Q: What does r²SCAN with spin–orbit coupling give for BiAuOS in C2/m, monoclinic (remark: The undoped crystal's own electrons and holes change the coefficient by 10 μV/K or more up to 10²⁰ per cm³ at 300 K, up to 10²⁰ at 600 K and up to 10²⁰ at 900 K, and the second set's often at heavier doping and lower temperature too. Those values hang on the overlap, and on giving electrons and holes the same relaxation time. r2SCAN can close a real gap. HSE06 gives these bands a gap of 0.03 eV)?
A: The intrinsic carrier concentration at 300 K is 4.7e+19 cm^-3, the intrinsic carrier concentration at 600 K is 6.1e+19 cm^-3 and the intrinsic carrier concentration at 900 K is 8.2e+19 cm^-3.

Q: What does r²SCAN with spin–orbit coupling give for LaBiO4 in C2/c, monoclinic (remark: The undoped crystal's own electrons and holes change the coefficient by 10 μV/K or more up to 10¹⁸ per cm³ at 900 K, and the second set's often at heavier doping and lower temperature too. Those values hang on the gap, and on giving electrons and holes the same relaxation time. r2SCAN usually makes a gap too narrow. HSE06 gives these bands a gap of 2.49 eV)?
A: The intrinsic carrier concentration at 900 K is 2.9e+16 cm^-3.

Q: What does r²SCAN with spin–orbit coupling give for YP7 in P21/c (remark: The undoped crystal's own electrons and holes change the coefficient by 10 μV/K or more up to 10¹⁸ per cm³ at 600 K and up to 10¹⁹ at 900 K, and the second set's often at heavier doping and lower temperature too. Those values, of which some even have their sign reversed, hang on the gap, and on giving electrons and holes the same relaxation time. r2SCAN usually makes a gap too narrow. HSE06 gives these bands a gap of 1.14 eV)?
A: The intrinsic carrier concentration at 600 K is 1.3e+17 cm^-3 and the intrinsic carrier concentration at 900 K is 2.8e+18 cm^-3.

Q: What does r²SCAN with spin–orbit coupling give for Sr6Si2NF in Fm-3m (remark: The undoped crystal's own electrons and holes change the coefficient by 10 μV/K or more up to 10¹⁹ per cm³ at 600 K and up to 10¹⁹ at 900 K, and the second set's often at heavier doping and lower temperature too. Those values hang on the gap, and on giving electrons and holes the same relaxation time. r2SCAN usually makes a gap too narrow. HSE06 gives these bands a gap of 0.38 eV)?
A: The intrinsic carrier concentration at 300 K is 8.6e+16 cm^-3, the intrinsic carrier concentration at 600 K is 2.1e+18 cm^-3 and the intrinsic carrier concentration at 900 K is 9.2e+18 cm^-3.

Q: What does HSE06 with spin–orbit coupling give for Sr5Sn2P6 in Pbam, orthorhombic?
A: The intrinsic carrier concentration at 600 K is 2.2e+15 cm^-3 and the intrinsic carrier concentration at 900 K is 1.2e+17 cm^-3.

Q: What does HSE06 with spin–orbit coupling give for ScTaS4 in P2/m, monoclinic?
A: The intrinsic carrier concentration at 600 K is 1.2e+17 cm^-3 and the intrinsic carrier concentration at 900 K is 2.4e+18 cm^-3.

Task: estimate the r²SCAN with spin–orbit coupling result for Ag2CdSiTe4 in I-42m, tetragonal (remark: The undoped crystal's own electrons and holes change the coefficient by 10 μV/K or more up to 10¹⁸ per cm³ at 600 K and up to 10¹⁹ at 900 K, and the second set's often at heavier doping and lower temperature too. Those values, of which some even have their sign reversed, hang on the gap, and on giving electrons and holes the same relaxation time. r2SCAN usually makes a gap too narrow. HSE06 gives these bands a gap of 0.90 eV).
Answer: intrinsic carrier concentration at 300 K 1.3e+14 cm^-3, intrinsic carrier concentration at 600 K 7.1e+16 cm^-3 and intrinsic carrier concentration at 900 K 1e+18 cm^-3

Task: estimate the HSE06 with spin–orbit coupling result for hafnium disulfide (HfS2) in Fd-3m, cubic.
Answer: intrinsic carrier concentration at 900 K 1.9e+16 cm^-3

Task: estimate the HSE06 with spin–orbit coupling result for PbSe2 in I4/mcm.
Answer: intrinsic carrier concentration at 300 K 7.6e+18 cm^-3, intrinsic carrier concentration at 600 K 1.5e+19 cm^-3 and intrinsic carrier concentration at 900 K 2.9e+19 cm^-3

Q: What does HSE06 with spin–orbit coupling give for SiAsSe3 in R-3?
A: The intrinsic carrier concentration at 900 K is 3.4e+15 cm^-3.

Q: What does HSE06 with spin–orbit coupling give for CoTaTe2 in P3m1?
A: The intrinsic carrier concentration at 600 K is 2.4e+17 cm^-3 and the intrinsic carrier concentration at 900 K is 4.6e+18 cm^-3.

Task: estimate the HSE06 with spin–orbit coupling result for Ca2AgTaO6 in P2_1/m, monoclinic.
Answer: intrinsic carrier concentration at 900 K 1.7e+16 cm^-3

Task: estimate the r²SCAN with spin–orbit coupling result for ordered W0.25Mo0.75Se2 in P-6m2, hexagonal (remark: The undoped crystal's own electrons and holes change the coefficient by 10 μV/K or more up to 10¹⁸ per cm³ at 900 K, and the second set's often at heavier doping and lower temperature too. Those values hang on the gap, and on giving electrons and holes the same relaxation time. r2SCAN usually makes a gap too narrow).
Answer: intrinsic carrier concentration at 600 K 1.2e+16 cm^-3 and intrinsic carrier concentration at 900 K 5.4e+17 cm^-3

Task: estimate the r²SCAN with spin–orbit coupling result for Zn2Ge2As3P in C2, monoclinic (remark: The undoped crystal's own electrons and holes change the coefficient by 10 μV/K or more up to 10¹⁸ per cm³ at 900 K, and the second set's often at heavier doping and lower temperature too. Those values hang on the gap, and on giving electrons and holes the same relaxation time. r2SCAN usually makes a gap too narrow. HSE06 gives these bands a gap of 1.30 eV).
Answer: intrinsic carrier concentration at 600 K 3.2e+15 cm^-3 and intrinsic carrier concentration at 900 K 1.6e+17 cm^-3

Q: What does HSE06 with spin–orbit coupling give for BiIrTe in P213?
A: The intrinsic carrier concentration at 600 K is 3.1e+16 cm^-3 and the intrinsic carrier concentration at 900 K is 1.1e+18 cm^-3.

Task: estimate the r²SCAN with spin–orbit coupling result for BeSnAsP in Cc, monoclinic (remark: The undoped crystal's own electrons and holes change the coefficient by 10 μV/K or more up to 10¹⁸ per cm³ at 900 K, and the second set's often at heavier doping and lower temperature too. Those values hang on the gap, and on giving electrons and holes the same relaxation time. r2SCAN usually makes a gap too narrow. HSE06 gives these bands a gap of 1.34 eV).
Answer: intrinsic carrier concentration at 600 K 3.2e+15 cm^-3 and intrinsic carrier concentration at 900 K 1.6e+17 cm^-3